NiBa3O4 (R-3c), substitutional aluminum on the nickel site (AlNi), 1 out of 4
functional: BLYP
total spin magnetic moment of the cell: 5 μ_B
maximum local spin moment: 1.171 μ_B

AlNi (P-3m1), substitutional indium on the aluminum site (InAl) (next to 9 Al and 3 Ni), 1 out of 27
functional: DFT (PBEsol)
energy of substitution: 1.38 eV

Ta2La5O12 (C2/m)
functional: DFT (PBEsol)
N(E) within ~0.4 eV of EF: 0.090 states/eV per atom

IrMgP (Pnma)
functional: vdW-DF-cx
N(E) within ~0.4 eV of EF: 0.326 states/eV per atom

AuRh2La2 (P4/mbm), (100) surface plane, thickness t = 3.7 Å
functional: HSEsol+SOC
electron work function: 2.76 eV

Zn2BaSb2 (P-3m1), (11-20) surface plane, thickness t = 4.5 Å
functional: optB88-vdW
ionization potential: 3.74 eV

Pd2La2Mg3 (C2/m), (100) surface plane, thickness t = 9.6 Å
functional: DFT (r2SCAN)
theoretical Eg: 0.00 eV

CuPt5Co4 (Cm)
functional: DFT (PBEsol)
mean atomic volume: 13.1 Å^3/atom

Bi2PdSrO6 (R3), substitutional tellurium on the bismuth site (TeBi) (site 2 of 2), 1 out of 8
functional: DFT (r2SCAN)
remark: doubtful: the cells may differ in a second way, such as a distortion that only some of them made, so their differences needn't come from the stated change
energy of substitution: 1.22 eV

SnTiS3Se, freestanding sheet
functional: r²SCAN+rVV10
remark: doubtful
ionization potential: 6.31 eV

wolframite TaInO4, substitutional niobium on the tantalum site (NbTa), 1 out of 4
functional: hybrid DFT (HSE06)
theoretical largest gap near EF: 5.152 eV
theoretical ε(lowest unoccupied) − ε(highest occupied): 5.152 eV

Mg2C3 (C2/m), (100) surface, 9.3 Å film
functional: DFT (r2SCAN)
electron affinity χ: 3.01 eV